Computed values

Calculations on BaCrF6 (R-3m) (spins alternating (10-11) planes) with HSE yield a largest spin moment on one atom of 1.942 μB.